DFT results

According to LAK on r²SCAN geometries, an O atom (bonded to 2 In and 2 Ga at 1.93 to 2.47 Å) in amorphous In-Ga-Zn oxide (In:Ga:Zn = 3:2:1) (defect-free, quenched sample 7) (remark: such values missed their lab check; a learned potential made the glass) has a ¹⁷O quadrupolar coupling constant C_Q of -2.46 MHz.